First-principles data

elementary step SiH$_{2}$CH$_{3}$* → SiHCH$_{3}$* + H* on the Si-terminated (011) surface of PtSi (axes b < a < c) / r2SCAN+rVV10//rev-vdW-DF2 (remark: the same calculation in rev-vdW-DF2 missed its lab check) / activation barrier from the adsorbed reactant 0.69 eV
gaseous Hf(SiH3)4, name: tetrakis(silyl)hafnium / B2GP-PLYP-D3(BJ)//ωB97X-D3(BJ) (remark: not checked against measurements) / vertical ionization energy 8.93 eV / adiabatic ionization energy (the cation is rearranged) 6.89 eV / vertical electron affinity 1.81 eV / adiabatic electron affinity 2.09 eV / anion vertical detachment energy 2.29 eV
amorphous InGaZnO_x (In/Ga/Zn molar ratio 3/1/1), O atom (bonded to 3 In and 1 Ga; 3.62 Å from the defect) at an O vacancy (charge +2; the missing O was bonded to 2 In and 2 Zn; nearest metals In at 2.0 Å, Zn at 2.3 Å, Zn at 2.3 Å, In at 3.0 Å and Zn at 3.4 Å) / HSE06 on r2SCAN geometries (remark: such values missed their lab check; a learned potential made the glass; includes a lasting rearrangement of the glass) / quadrupole coupling C_Q of ¹⁷O -2.70 MHz
graphite(0001) surface, one impact of a neutral 5 eV Ar atom, incident at 60° from the normal, on a line that passes 1.79 Å from C at the top and 1.37 Å from C at the top, slab at 0 K / RPBE molecular dynamics (remark: not checked against measurements; the slab relaxed to another structure in this functional; one trajectory, not a mean) / kinetic energy of the reflected Ar 3.75 eV / share of its energy that the reflected Ar keeps 74.9 %
Ir (Fm$\bar{3}$m, #225), Al-H pair (Al on Ir's site and interstitial H), 108-site supercell, 3.31 Å apart, sharing 3 host neighbours, H beside 6 Ir / r2SCAN meta-GGA (remark: not checked against measurements) / binding energy (positive if they attract) 0.064 eV
HfO$_{2}$ (P2$_{1}$/c, #14), baddeleyite structure, axes a < b < c, β = 100°, in uniaxial strain normal to (100), lateral lattice held / r2SCAN meta-GGA (remark: past the peak, where the crystal may have given way; past the first instability in r2SCAN) / true tensile stress (at 12.8% tensile strain) 21.7 GPa
beta-Si$_{3}$N$_{4}$, arsenic replacing nitrogen, on the N site with 3 Si neighbours at a mean 1.74 Å, net spin 1 μB at charge -1 and 0 μB at charge -2, in a metastable form at charge -1 / HSE06 hybrid DFT (remark: one charge is never the lowest (negative U)) / transition level above valence band (-1/-2) 3.55 eV / transition level below conduction band (-1/-2) 2.22 eV
the aqueous equilibrium [Sc(H2O)7]³⁺ + NO3⁻ ⇌ [Sc(NO3)(H2O)5]²⁺ + 2 H2O, ligand, in any protonation state: nitrate / ωB97M-V/SMD//B3LYP-D4 with no outer waters (remark: this method missed its lab check; the method's mean absolute error on like measurements is 8.1 log units) / log10 of the binding constant at 25 °C 6.8 / standard Gibbs energy of reaction at 25 °C -39.1 kJ/mol
clean (2×1)-reconstructed Si$_{0.5}$Ge$_{0.5}$(001) under −2.0% epitaxial strain, matched to Si, reaction SiH2Cl2(g) → SiHCl2* + H* (dissociative adsorption; SiHCl2 goes to the Si atom and H to the Ge atom) at the two atoms of one dimer (bare Si and bare Ge), 2.36 nm² cell / r2SCAN+rVV10 (remark: one random arrangement of the alloy) / zero-point correction to the activation barrier (from the adsorbed state) -0.04 eV / zero-point correction to the transition-state energy (relative to the separated reactants) -0.03 eV / zero-point correction to the adsorption energy before reaction 0.01 eV / zero-point correction to the reaction energy (from the separated reactants to the product) 0.01 eV
dissociation of adsorbed TiI₃ into TiI₂* and I* on Si-terminated C54 TiSi₂(111) / optB88-vdW//rev-vdW-DF2 (remark: the same calculation in rev-vdW-DF2 missed its lab check) / activation barrier from the adsorbed reactant 0.26 eV
amorphous InGaZnO_x (In/Ga/Zn molar ratio 3/2/1), Ga atom (bonded to 4 O; 3.46 Å from the defect) at an O vacancy (charge +2; the missing O was bonded to 2 In and 1 Ga; nearest metals In at 2.0 Å, In at 2.4 Å, Ga at 2.6 Å, Ga at 3.0 Å and Ga at 3.4 Å) / LAK on r2SCAN geometries (remark: such values missed their lab check; a learned potential made the glass) / quadrupole coupling C_Q of ⁷¹Ga 9.6 MHz
oxygen vacancy in amorphous In–Ga–Zn–O (In:Ga:Zn = 1:1:4), Fermi level at the conduction band minimum, against ½O2 / HSE06 (relaxed in HSE06) (remark: a learned potential made the glass; not checked against measurements) / standard deviation over samples of the lowest formation energy plus long-range migration barrier (charge +2) 0.16 eV
tetragonal perovskite BaTiO$_{3}$, interstitial nitrogen atom / DD-RSH-CAM (remark: the perfect host is probably unstable at 0 K) / distance from the N atom to its nearest neighbour, O (charge +3) 1.23 Å / distance from the N atom to its nearest neighbour, O (charge +2) 1.33 Å / distance from the N atom to its nearest neighbour, O (charge 0) 1.29 Å / distance from the N atom to its nearest neighbour, O (charge -1) 1.39 Å
amorphous InGaZnO_x (In/Ga/Zn molar ratio 2/1/2), In atom (with a share of the trapped electrons; neighbours O at 2.16, 2.18, 2.35, 2.46 and 2.47 Å; nearest metal In at 2.81 Å; 4.37 Å from the defect) at interstitial H (charge -1; as a hydroxyl; nearest metals Ga at 2.3 Å, In at 2.4 Å, Zn at 2.7 Å, In at 2.7 Å and Zn at 2.8 Å) / HSE06 ΔSCF on r2SCAN geometries (remark: not checked against measurements; a learned potential made the glass; it may ionize in a larger cell; metals trap two of the electrons, and in HSE06 such forms are almost never as stable as charge +1; without the cell's charged background, about 0.2 eV higher per unit of positive charge) / core-level In 3d binding-energy shift (relative to its element's mean in the defect-free film) -0.74 eV
otherwise clean Al0.25Ga0.75N(10-10), reaction Mg(C5H5)2(g) + NH2* → NH(MgC5H5)* + C5H6(g) (exchange with a surface group; the two bonds swap partners) at a surface Ga atom, a neighbouring N bears H, 1.29 nm² cell / transition-state theory on HSE06-D3(BJ)//r2SCAN+rVV10 (remark: not checked against measurements; a higher saddle may lie on the way; crowded by its periodic images; one random arrangement of the alloy; the saddle covers only a later part of the step) / log10 of the rate constant of crossing the barrier in s⁻¹ (from the start of the path, 700 °C) 4.7 / log10 of the rate constant of crossing the barrier in s⁻¹ (from the start of the path, 900 °C) 6.2 / log10 of the rate constant of crossing the barrier in s⁻¹ (from the start of the path, 1100 °C) 7.2
NiAs-type IrSn (P63/mmc), (11-20) top surface, current along [0001], single crystal with fully diffuse surfaces / r2SCAN + a Boltzmann size-effect model (remark: not checked against measurements; its bulk resistivity comes from a calculation that missed its lab check) / thin-film resistivity at 295 K (5 nm thick) 33.8 μΩ cm / thin-film resistivity at 295 K (10 nm thick) 25.4 μΩ cm / thin-film resistivity at 295 K (20 nm thick) 20.6 μΩ cm